First-principles data

compound  symmetry  method  magnetic moment [μB per atom]
YFe4Al8  I4/mmm  GGA-PBE  0.41